orthorhombic Rh3Y2Ge5 [Ibam] by DFT-r2SCAN => distance between the nearest rhodium and germanium atoms 2.37 Å, distance between the nearest yttrium and germanium atoms 2.96 Å
Sc3N2S [P-3m1] by DFT-r2SCAN => distance between the nearest scandium and nitrogen atoms 2.21 Å, distance between the nearest scandium and sulfur atoms 2.60 Å
DyY3N4 [Pm-3m] by DFT-r2SCAN => distance between the nearest dysprosium and nitrogen atoms 2.45 Å, distance between the nearest yttrium and nitrogen atoms 2.45 Å
rhombohedral VMn3Br8 [R-3m] by r²SCAN+U+rVV10 => distance between the nearest vanadium and bromine atoms 2.66 Å, distance between the nearest manganese and bromine atoms 2.69 Å
orthorhombic Pd2IrLa3 [Cmmm] by DFT-r2SCAN => distance between the nearest lanthanum and iridium atoms 2.99 Å, distance between the nearest lanthanum and palladium atoms 3.12 Å
tetragonal InPd3Sr2As4 [P-4m2] by DFT-r2SCAN => distance between the nearest palladium and arsenic atoms 2.51 Å, distance between the nearest indium and arsenic atoms 2.75 Å, distance between the nearest strontium and arsenic atoms 3.35 Å
hexagonal Rb3OI [P63/mmc] by r²SCAN+rVV10 => distance between the nearest rubidium and oxygen atoms 2.68 Å, distance between the nearest rubidium and iodine atoms 3.90 Å
orthorhombic Co5MnMg2B2 [Pbam] by DFT-r2SCAN => distance between the nearest cobalt and boron atoms 2.02 Å, distance between the nearest magnesium and boron atoms 2.48 Å, distance between the nearest manganese and cobalt atoms 2.48 Å
tetragonal FeRu2Si [P4/mmm] by DFT-r2SCAN => distance between the nearest ruthenium and iron atoms 2.54 Å, distance between the nearest ruthenium and silicon atoms 2.54 Å
tetragonal ordered CaGa3.5Al0.5 [P-4m2] by DFT-r2SCAN => nearest-neighbour Ga–Ga distance 2.45 Å, distance between the nearest gallium and aluminum atoms 2.60 Å, distance between the nearest calcium and gallium atoms 3.27 Å
triclinic MnInB2O6 [P-1] by r²SCAN+U => distance between the nearest boron and oxygen atoms 1.36 Å, distance between the nearest manganese and oxygen atoms 1.95 Å, distance between the nearest indium and oxygen atoms 2.12 Å
LaZn3Si2 [C2/m] by DFT-r2SCAN => nearest-neighbour Si–Si distance 2.37 Å, distance between the nearest zinc and silicon atoms 2.48 Å, distance between the nearest lanthanum and zinc atoms 3.13 Å
hexagonal Co3TmB2 [P6/mmm] by DFT-r2SCAN => distance between the nearest cobalt and boron atoms 2.05 Å, distance between the nearest thulium and boron atoms 2.88 Å
AcAsO [Cmcm] by DFT-r2SCAN => nearest-neighbour As–As distance 2.46 Å, distance between the nearest actinium and oxygen atoms 2.47 Å
cubic HfOS [P213] by DFT-r2SCAN => distance between the nearest hafnium and oxygen atoms 2.08 Å, distance between the nearest hafnium and sulfur atoms 2.57 Å
monoclinic C16H19NO2 [C2] by r²SCAN+rVV10 => distance between the nearest hydrogen and nitrogen atoms 1.04 Å, distance between the nearest carbon and hydrogen atoms 1.08 Å, distance between the nearest carbon and oxygen atoms 1.25 Å, nearest-neighbour C–C distance 1.39 Å